With r2SCAN meta-GGA, we obtain for LaIr4B4 (P4_2/n) (r2SCAN-optimized geometry) a Sharvin conductance per unit area through the (001) plane of 0.373 ×10¹⁵ S/m², a Sharvin conductance per unit area through the (100) plane of 0.167 ×10¹⁵ S/m², a Sharvin conductance per unit area through the (110) plane of 0.172 ×10¹⁵ S/m², a Sharvin conductance per unit area through the (101) plane of 0.345 ×10¹⁵ S/m² and a Sharvin conductance per unit area through the (111) plane of 0.323 ×10¹⁵ S/m².
With HSE06 on r2SCAN geometries, we obtain for a Ga atom (bonded to 5 O at 1.86 to 2.12 Å) in amorphous In-Ga-Zn oxide (In:Ga:Zn = 10:1:1) (defect-free, quenched sample 1) (remark: such values missed their lab check; a learned potential made the glass) a ⁷¹Ga NMR quadrupolar coupling parameter C_Q of -22.8 MHz.
With PBE0-D3(BJ)/SMD//B3LYP-D4, we obtain for Ge–F cleavage of [GeF4-F]⁻(aq) by OH⁻(aq) (microsolvated by 3 extra waters, 1 mol/L etchant, associative route) (remark: this method missed its lab check; continuum solvation is poor at so high a charge) a Gibbs energy change ΔG for forming the prereaction complex from the separated reactants at 25 °C of 38.3 kJ/mol, a free energy of TS1 (Ge–O formation with H transfer) relative to the isolated reactants at 25 °C of 45.7 kJ/mol, a free energy of the adduct intermediate relative to the isolated reactants at 25 °C of -64.6 kJ/mol, a ΔG(isolated reactants → transition state 2) for cleavage of the Ge–F bond at 25 °C of -6.2 kJ/mol and a product-complex free energy at 25 °C, referenced to the free reactants of -45.3 kJ/mol.
Calculations on the gas-phase ion-pair formation e⁻ + SiF2(OEt) → SiF2⁻ + OEt⁺ (rearranged) + e⁻ with PBE0-D3(BJ)//ωB97X-D3(BJ) (remark: not checked against measurements) yield an Eth (thermochemical, 0 K) of 8.77 eV.
Calculations on the reaction SiI2N(C(CH3)(NCH3))(CH3)* → Me-amd* + SiI2* on Si-terminated MnP-type RhSi(011) (axes b < a < c) (Me-amd: N,N'-dimethylacetamidinate) with harmonic transition-state theory on optB88-vdW//rev-vdW-DF2 (remark: the same calculation in rev-vdW-DF2 missed its lab check on barriers) yield a log10 of the rate constant of the forward reaction in s⁻¹ at 200 °C of 6.6, a log10 of the rate constant of the forward reaction in s⁻¹ at 300 °C of 7.6, a log10 of the rate constant of the forward reaction in s⁻¹ at 400 °C of 8.3 and a log10 of the reverse reaction rate per site in s⁻¹ at unit coverages and 300 °C of 4.6.
With r2SCAN+rVV10, we obtain for initially bare MgO(100), after adsorbing 0.7 HF per nm² (1.41 nm² cell) a q_Mg from Bader analysis before modification, averaged over surface Mg that will bond to 1 added F of 1.74 e, a mean net atomic charge (Bader) after modification, surface Mg with 1 added F neighbours of 1.75 e, a dbb(Mg–O), mean over intact back bonds, before modification, surface Mg bonded to 1 added F of 2.095 Å and an average length of the unbroken Mg–O back bonds after surface modification, for surface Mg atoms with 1 added F attached of 2.184 Å.
Calculations on I adatom overlayer on Hf/N-terminated HfN(100) (surface cell area 1.03 nm²) with harmonic free energies on RPBE//rev-vdW-DF2 (remark: not checked against measurements; rough, and ignores reactions) yield an equilibrium θ under I2 (10 Pa, 200 °C) of 5.8 per nm², an equilibrium θ under I2 (10 Pa, 300 °C) of 4.9 per nm² and an equilibrium θ under I2 (10 Pa, 400 °C) of 4.9 per nm².
With HSE06 hybrid DFT, we obtain for H in an interstitial position (H_{i}) in m-HfO2 (μ_tot(q = 0) = 1 μB, μ_tot(q = -1) = 0 μB) (remark: one charge is never the lowest (negative U); such values missed their lab check) a spectral width of the emission at T = 0 K (e⁻ capture, initial q = 0) of 0.60 eV.
Calculations on the reaction Al-O + H2O → Al-OH + H-O of one molecule with one Al-O bond in glassy Al3O3N (O bound to 3 Al is displaced from Al with 3 O and 1 N ligands, at a single representative 1.72 Å bond forming Al–O–Al angles of 109° and 144°) with r2SCAN on r2SCAN+rVV10 geometries (remark: not checked against measurements; a learned potential made the glass; other bonds change too; the search is unsure in glasses with a metal; includes a lasting rearrangement of the glass) yield an energy of the molecular precursor state relative to the gas-phase molecule plus the empty glass of 1.38 eV.
With r2SCAN-D4/SMD//B3LYP-D4, we obtain for the SiH2(OH)-SiH2OH + CH3CO3H reaction (aqueous Si-Si oxidation, cluster model of Si) (stepwise oxidation mechanism, 3 additional explicit waters, etchant concentration 1 mol/L) (remark: this method missed its lab check; the change with temperature is unreliable) a base-10 logarithm of the per-bond Eyring rate in s⁻¹ at 80 °C and an etchant concentration of 1 mol L⁻¹ of 4.2.
With HSE06 hybrid DFT, we obtain for interstitial Si in 3C-SiC (F-43m) (3C polytype, charge +1, spin 1/2, about Cs symmetry, nucleus: Si with 4 C at 1.85 to 1.97 Å and 1 Si at 2.48 Å, 2.48 Å from the atom with the most spin, mean of 2 alike) (remark: this charge is never the stable one; the state is in doubt) a spin-up minus spin-down electron count in the atom's Voronoi cell of 0.040 electrons, a Ns↑ − Ns↓ in the atom's PAW sphere of 0.003 electrons, a local p-channel spin population (PAW-sphere projection) of -0.002 electrons and a d contribution to the site's PAW-sphere spin magnetisation of 0.016 electrons.
With r2SCAN+rVV10, we obtain for wz-Al0.75Sc0.25N:Zn,Hf with 8.33% Zn and 8.33% Hf as percentages of all cation sites (stress-free, Al28Sc12Hf4Zn4N48 SQS supercell, one configuration) a mass per unit volume of 4.349 g/cm^3, an effective IR-active phonon frequency for E ⊥ c of 591 cm⁻¹ and an effective polar phonon frequency for E ∥ c of 469 cm⁻¹.
Calculations on the gas-phase dissociation YCl3(NHMe2)⁺ (in loosely held pieces) → YCl2(NHMe2) + Cl⁺ with ωB97M-V//ωB97X-D3(BJ) (remark: not checked against measurements) yield an energy change on dissociation at 0 K of 9.48 eV.
Calculations on one H2O molecule in amorphous SiOₓ with x = 1.5 (modelled as Si44O66) (at one cell's bottleneck, in a ring of 6 Si and 6 O atoms, centred 2.13 Å from the nearest atom of the undisturbed glass, closest contact H to O 1.79 Å) with rev-vdW-DF2 on r2SCAN+rVV10 geometries (remark: not checked against measurements; the glass is a bond-switching model) yield a percolation barrier for permeation through the glass, measured from the free gas of 0.71 eV and a diffusion barrier (highest point on the lowest-barrier path through the glass, relative to the lowest-energy site) of 1.28 eV.
Calculations on Ti on Si's site in β-Si3N4 (P63/m) with G₀W₀@r2SCAN + r2SCAN relaxation energies (remark: less sure for a partly filled d or f shell; the host's gap may be too narrow; not converged with the cell's size; not checked against measurements) yield an acceptor level (−/0) above Ev of 4.09 eV.
With HSE06 on r2SCAN geometries, we obtain for an In atom (bonded to 5 O; to 4 O without the defect; 3.26 Å from the defect) at an O vacancy holding one H (charge -1; as H on metal; the missing O was bonded to 3 In and 1 Zn; nearest metals In at 2.0 Å, In at 2.1 Å, Zn at 2.3 Å, In at 2.5 Å and Zn at 3.3 Å) in non-crystalline In–Ga–Zn oxide with [In]:[Ga]:[Zn] = 2:1:1 (remark: such values missed their lab check, which had only other elements; a learned potential made the glass; it may ionize in a larger cell; metals trap two of the electrons, and in HSE06 such forms are almost never as stable as charge +1; includes a lasting rearrangement of the glass) a ¹¹⁵In NQCC (C_Q) of -177 MHz.
Calculations on a Sn–C defect pair (Sn_{Si}–C_{O}) in low quartz (SiO2) (charge -1, spin 1/2, about C1 symmetry, nucleus: C with 1 Si at 1.78 Å and 1 Sn at 2.02 Å, part of the defect and with the most spin) with PBEsol on HSE06 geometries yield an isotropic ¹³C hyperfine coupling constant of 48.5 MHz, a dipolar ¹³C hyperfine coupling constant T (A∥ = a_iso + 2T) of 63.7 MHz and a spin-up minus spin-down electron count in the atom's Voronoi cell of 0.804 electrons.
With r2SCAN meta-GGA, we obtain for diffusion of the pair of substitutional Ge and a vacancy on Si sites along the Σ5 (310)[001] symmetric tilt grain boundary in diamond-cubic Si (charge state q = 0) (remark: not checked against measurements; not relaxed in its magnetic state) an energy of segregation of the defect from the Si bulk (negative when exothermic) of -1.66 eV.
With RPBE, we obtain for He in an interstitial position (He_{i}) in α-Co (in the lowest-energy configuration along its migration path) (remark: a rival form or path lies close; this method missed its lab check) a relaxation volume of 8.1 Å^3.
Calculations on an O atom (bonded to 3 Zn at 1.88 to 1.90 Å) in amorphous Ga-Zn-O with Ga:Zn = 1:2 (pristine structure from quench run 1) with r2SCAN meta-GGA (remark: such values missed their lab check; a learned potential made the glass) yield a C_Q(¹⁷O) of 3.92 MHz and an asymmetry parameter of the nuclear quadrupole interaction of 0.37.
With r2SCAN meta-GGA, we obtain for grain-boundary C in fcc Cu (Σ13 symmetric tilt, plane (320), axis [001]) (solute coverage 1.45 atoms/nm²) (remark: this method missed its lab check) a solute segregation energy from its most stable site in bulk Cu to the most favourable segregation site (negative for exothermic segregation) of -0.70 eV.
Calculations on substitutional Ca on the Zn site (Ca_{Zn}) in ZnInGaO4 (R3m) (ordered host, defect in charge state 0) with r2SCAN meta-GGA yield an off-centre shift of calcium relative to the lattice site of 0.02 Å.
With r2SCAN with a full core hole, we obtain for an O atom (neighbours Zn at 1.97 Å (which has 4 O), Ga at 1.98 Å (5 O), Zn at 2.01 Å (4 O), Zn at 2.05 Å (4 O)) in non-crystalline In–Ga–Zn oxide with [In]:[Ga]:[Zn] = 1:1:4 (quenched structure 2, no defects, broadening of 1 eV, energy axis shifted so the ZnO peak matches experiment) (remark: such values missed their lab check; a learned potential made the glass) an O K-edge XANES onset energy at σ = 0.25 Mb of 532.16 eV, an O K-edge XAS centroid (528–548 eV) of 538.72 eV, a 1st peak energy in O K-XANES (of 3 peaks) of 534.5 eV, an O K-edge photoabsorption peak location (no. 2 of 3) of 537.8 eV and an energy of the 3rd of 3 absorption maxima at the oxygen K edge of 540.2 eV.
With r2SCAN+rVV10, we obtain for single Cs atom on free-standing monolayer 1H-WSe2 with a single W vacancy (at its adsorption site for approach from above, sheet supercell of 80 atoms) a HOMO energy relative to the vacuum level on the atom's side of -3.97 eV and an energy of the lowest unoccupied state referenced to the atom-side vacuum level of -3.62 eV.